crystal; case; method; remark; bond strength (BDE, 0 K) [eV]
the gas-phase dissociation CFBrI → CFI + Br; -; B2GP-PLYP-D3(BJ)//ωB97X-D3(BJ); not checked against measurements; 2.11
splitting of a free AlH2Br molecule into neutral AlH2 and Br fragments; -; PBE0-D3(BJ)//ωB97X-D3(BJ); not checked against measurements; 4.33
the gas-phase dissociation (COF)2 → CFCFO + O; parent molecule: oxalyl fluoride; PBE0-D3(BJ)//ωB97X-D3(BJ); "not checked against measurements; a ground state's spin is unsure"; 7.78
gas-phase dissociation AlMe2(NH3) → AlMe2 + NH3; -; r2SCAN-D4//ωB97X-D3(BJ); not checked against measurements; 0.88
splitting of a free BH2(SiH3) molecule into neutral BH(SiH3) and H fragments; -; PBE0-D3(BJ)//ωB97X-D3(BJ); not checked against measurements; 4.14
reaction CaF(g) → Ca(g) + F(g); -; ωB97M-V//ωB97X-D3(BJ); not checked against measurements; 5.35
the gas-phase dissociation Ni(CO)(N2) → Ni(N2) + CO; -; PBE0-D3(BJ)//ωB97X-D3(BJ); not checked against measurements; 2.32
removal of NCO from gaseous Mg(NCO)2 to leave Mg(NCO); -; ωB97M-V//ωB97X-D3(BJ); not checked against measurements; 4.79
gas-phase dissociation TiCp(NH2)3 → Ti(NH2)3 + Cp; -; ωB97M-V//ωB97X-D3(BJ); not checked against measurements; 3.15
the gas-phase dissociation GaBr3(C2H4) → GaBr2(C2H4) + Br; -; CCSD(T)//ωB97X-D3(BJ); not checked against measurements; 3.51
gas-phase dissociation Sb(SiMe3) → Sb + SiMe3; -; PBE0-D3(BJ)//ωB97X-D3(BJ); not checked against measurements; 2.34
gas-phase dissociation LaMeCl2 → LaMeCl + Cl; -; r2SCAN-D4//ωB97X-D3(BJ); not checked against measurements; 5.25